formula	symmetry	case	method	remark	result	lab value
β-mercuric sulfide	-	(1 1 0)-oriented surface, 18.7 Å film	PET-OMat-S+D3(BJ) (machine-learned potential)	-	γ_surf 0.4 J m⁻²	-
monoclinic Cd2 Hg2 Mg1 Te6 Zn1	C2	-	PBEsol	doubtful: it relaxed to a cell whose proportions differ from the given one's by over 8%	hole eff. mass (directional harmonic avg.) 0.109 mₑ; excess enthalpy over a mechanical mixture of Imm2 CdHgZnTe3 and Imm2 CdHgMgTe3 -0.020 meV atom⁻¹	-
trigonal Ge3 Sn1	P-3m1	(10-10)-oriented surface, 14.4 Å film, hydrogen-capped	PBE0+D3(BJ)-ATM	-	ionization energy 4.8 eV	-
hexagonal close-packed palladium	-	(10-10)-oriented surface, 11.8 Å film	PBEsol	-	WF 5.3 eV	Pd (Fm-3m): work function = 5.12 eV (given as minus the chemical potential of the bulk metal)
trigonal Br1 Cl2 Li3	P3m1	point defect Se_Br (site 2 of 2), 1 in 8	PET-OMat-S+D3(BJ) (machine-learned potential)	-	substitutional energy 3.0 eV	-
In2Si2O7	C2/m	N substituting for O (site 2 of 3), 4.76% N	HSE06@PBE	doubtful	computed largest eigenvalue gap in the neighborhood of the Fermi level 2.453 eV	-
rhombohedral cadmium hafnate	R32	-	HSE06@PBE	-	computed largest eigenvalue gap in the neighborhood of the Fermi level 3.764 eV; computed occupied-unoccupied gap 3.764 eV	-
WMoS3Se	Cm	sheet, 3 layers	PBE+D3(BJ)	doubtful	conduction band minimum below the vacuum level 4.9 eV	-
rhombohedral C2 Ti1 W1	R-3m	(11-20)-oriented surface, 6.0 Å film	revPBE	-	WF 4.1 eV	-
rhombohedral In1 N4 Sc1 Y2	R3m	-	PBE	-	computed largest eigenvalue gap in the neighborhood of the Fermi level 0.820 eV; computed occupied-unoccupied gap 0.820 eV	-
MoSi2-type Zr2Pd	-	-	r2SCAN	doubtful: it includes the strain energy of another functional's geometry	formation energy from the elements -0.5 eV per atom	-
cubic niobium(IV) carbide	F-43m	(1 1 0)-oriented surface, 8.6 Å film	rev-vdW-DF2	-	electronic DOS in a window of about ±0.2 eV centered on the Fermi energy 0.408 states/eV per atom	-
nickel disilicide	-	thin film exposing the (111) face, about 9 Å thick, with Cu for the outermost Si	PBEsol	-	WF 4.3 eV	-
rock-salt SnTe	Fm-3m	(001) surface, 9.4 Å film	PBEsol	-	ionization energy 4.1 eV	-
orthorhombic Al1 As2 B1 In1 P1	C222_1	-	PBE+D3	-	hole eff. mass (directional harmonic avg.) 0.179 mₑ	-
hcp terbium metal	P6_3/mmc	-	r2SCAN	-	magnetic moment per atom 6.7 μB/atom	saturation moment per atom = 9.33 μB
orthorhombic Ge1 O4 Si1	Cmmm	(1 0 0)-oriented surface, 6.1 Å film	HSE06@PBE	-	conduction band minimum below the vacuum level 4.5 eV	-
orthorhombic Rh1 Ru3	Cmcm	-	PET-OMAD-S (machine-learned potential)	-	Voigt–Reuss–Hill shear modulus 176.8 GPa; E_VRH 447.2 GPa	-
NaFeAs	P4/nmm	-	PBE	doubtful	electronic DOS in a window of about ±0.4 eV centered on the Fermi energy 0.611 states/eV per atom	-
Ru2GeSi	P4/mmm	(110) surface, 6.3 Å film	PBE	-	electronic DOS in a window of about ±0.2 eV centered on the Fermi energy 0.581 states/eV per atom	-
GeSi2N4	P21/m	(010) surface, 7.4 Å film	HSE06@PBE	-	computed energy gap 2.3 eV	-
SnSi4C5	R3m	neutral Sn-on-Si antisite (site 3 of 4), 30-atom cell	PBE	-	mean radial shift ⟨Δr⟩ of the defect's first neighbours (negative if inward) 0.209 angstrom; maximum atomic displacement in the host lattice 0.253 angstrom	-
MoTe2	P21/m	sheet, 1 layer	rev-vdW-DF2	-	cleavage energy 0.4 J m⁻²	-
monoclinic Ge4 Se2 Sn1 Te3	Cm	point defect As_Se (site 2 of 2), 1 in 6	PET-OMat-S (machine-learned potential)	-	substitutional energy 0.7 eV	-